Calculated properties

formula; space group; system; method; remark; result; measured
Ga4NP2Sb; P3m1; (11-20) surface, 9.5 Å film; MACE-MPA-0 (machine-learned potential); -; specific surface energy 0.12 J/m²; -
GeSiCSn; Cm, monoclinic; In_Ge defect (site 1 of 3), on 1 of 6 sublattice sites; r2SCAN meta-GGA; -; "unit-cell edge length a 18.90 Å; b-axis lattice constant 3.724 Å; unit-cell parameter c 6.578 Å; average distance from the dopant site to its 4 nearest neighbors 2.555 Å; relative change in mean atomic volume 2.018 %"; -
strontium zinc oxide SrZnO2; Pnma, orthorhombic; (100)-oriented surface, 5.8 Å thick layer; r2SCAN meta-GGA; doubtful: the cells may differ in a second way, such as a distortion that only some of them made, so their differences needn't come from the stated change; electron affinity χ 3.26 eV; -
magnesium cadmium zinc oxide MgCdZn2O4; P-42m, tetragonal; neutral V_Zn defect, 32-atom host supercell, chemical potentials taken from the elemental phases; DFT-LDA; doubtful: it includes the strain energy of another functional's geometry; defect formation enthalpy ΔH_f 6.03 eV; -
strontium iron cobalt nitride Sr2FeCoN4; Cmc2_1, orthorhombic; -; PET-OMat-S (machine-learned potential); -; formation energy -0.47 eV atom⁻¹; -
Hf4AlC2Te; P-6m2; neutral Hf-on-Al antisite, 32-atom cell, from the pure elements; DFT (PBEsol); -; defect formation enthalpy ΔH_f 1.59 eV; -
barium iridium copper sulfide Ba2IrCuS6; I4/m, tetragonal; -; DFT (PBEsol); -; "calculated density 5.475 g/cc; ⟨d_NN⟩ 2.432 Å; unit-cell edge length a 5.976 Å; unit-cell parameter c 12.28 Å; mean nearest-neighbor distance d_NN(S) 2.250 Å"; -
PtTeCl2; P2_1/m, monoclinic; O_Cl defect (1-fold site), on 1 of 16 sublattice sites; r2SCAN+rVV10; -; "unit-cell edge length a 7.902 Å; b-axis lattice constant 3.713 Å; unit-cell parameter c 7.419 Å; avg. dopant–NN distance 1.855 Å; relative change in mean atomic volume -0.087 %"; -
Sc3Ru2Pt intermetallic; P-3m1, trigonal; neutral V_Pt defect, 36-atom host supercell, chemical potentials taken from the elemental phases; MACE-MPA-0 (machine-learned potential); -; defect formation enthalpy ΔH_f 3.05 eV; -
monoclinic Cu2SiS3; -; -; DFT (PBEsol); -; "unit-cell edge length a 6.268 Å; b-axis lattice constant 11.02 Å; unit-cell parameter c 6.266 Å; calculated density 4.072 g/cc; ⟨d_NN⟩ 2.173 Å; lattice angle β of the conventional cell 108.6 deg"; a = 5.29, c = 10.156 Å (low-temperature form, 298 K, on the paper's own axes), density 3.63 g/cm³ (low-temperature)
In6GaAs7; R3m; Ge substituting for As (site 4 of 7), 4.76% Ge; HSE06 hybrid DFT; -; "calculated largest gap near E_F 0.317 eV; calculated gap between the highest occupied and lowest unoccupied levels 0.000 eV"; -
V2RhPd2 intermetallic; I4/mmm, tetragonal; -; r2SCAN+D3(BJ); doubtful: it includes the strain energy of another functional's geometry; formation energy -0.34 eV atom⁻¹; -
Sr3Pt4Zn4 intermetallic; I-42m, tetragonal; neutral V_Zn defect, calculated in a cell of 33 atoms; HSE06 hybrid DFT; -; average DOS within approximately ±0.4 eV of the Fermi level 0.311 states/eV per atom; -
TlHClBr; Cm; -; DFT (PBEsol); -; formation energy -0.70 eV atom⁻¹; -
calcium aluminum telluride CaAl2Te4; Cccm, orthorhombic; Ge_Al defect, on 1 of 12 sublattice sites; DFT (PBEsol); -; "calculated largest gap near E_F 0.556 eV; calculated gap between the highest occupied and lowest unoccupied levels 0.000 eV"; -
sodium thallium oxide NaTlO; Pmmn, orthorhombic; Pb_Tl defect, on 1 of 8 sublattice sites; DFT-LDA; doubtful: the moment doesn't fit the electron count, so bands are partly filled on this k-mesh; "calculated largest gap near E_F 0.642 eV; calculated gap between the highest occupied and lowest unoccupied levels 0.000 eV"; -
hafnium germanide HfGe2; -; (100) surface slab, ~8 Å thick, outermost Ge replaced by Pb; r2SCAN meta-GGA; -; work function Φ 4.26 eV; -
HfPt2Au; -; (110) film, about 12 Å thick, with Pd for the outermost Au; r2SCAN meta-GGA; -; work function Φ 4.53 eV; -
sodium chromium selenide NaCrSe2; P-3m1, trigonal; Ni_Cr defect, on 1 of 9 sublattice sites; HSE06 hybrid DFT; -; "calculated largest gap near E_F 1.406 eV; calculated gap between the highest occupied and lowest unoccupied levels 0.232 eV; M_tot per cell 25 μB; largest single-site spin moment (m_max) 3.191 μB"; -
1T-HfS2; -; Li_Hf defect, on 1 of 9 sublattice sites; r2SCAN+rVV10; doubtful: the moment doesn't fit the electron count, so bands are partly filled on this k-mesh; "calculated largest gap near E_F 1.217 eV; calculated gap between the highest occupied and lowest unoccupied levels 0.000 eV"; undoped HfS2 (P-3m1): band gap 1.9 eV
Ga5AlN4P2; R3, rhombohedral; B_Ga defect (next to 4 N), on 1 of 10 sublattice sites; vdW-DF3-opt1; doubtful: it includes the strain energy of another functional's geometry; energy of substitution 2.48 eV; -
ordered ZnSe0.5Te0.5; Cm, monoclinic; (010)-oriented surface, 8.3 Å thick layer; HSE06 hybrid DFT; -; calculated E_g^dir 2.739 eV; bulk ZnSe0.5Te0.5 (alloy, F-43m): band gap 2.3 eV
InGaS2Se; Cm; (010) surface, 7.6 Å film; HSE06 hybrid DFT; -; "⟨d_NN⟩ 2.298 Å; slab thickness between the outermost nuclei 7.822 Å; minimum atomic pair distance r_min 2.196 Å"; -
FePdNi3; P-1; (001) surface, 10.7 Å film; HSE12s; -; work function Φ 3.76 eV; -